hydroxylated α-cristobalite SiO$_2$(101) (single silanols, 4.9 OH/nm²), band of the O-H stretch of hydrogen-bonded OH bonded to Si (2 modes per cell) at the reacting site before the step O-Hf(C5H5)(OH)2* + H2O → O-Hf(OH)3* + CpH (earlier: HfCp(NMe2)3 binds at O-H and loses NMe2 as HNMe2, then H2O replaces the grafted group's NMe2 with OH, releasing HNMe2 (twice)), 1.6 nm² cell by r²SCAN+rVV10 => average length of the bonds undergoing the stretching vibration 0.981 angstrom, Cartesian harmonic force constant k coupling the two atoms along their bond 40.0 eV/Å², hydrogen-bonded H···O separation 1.78 angstrom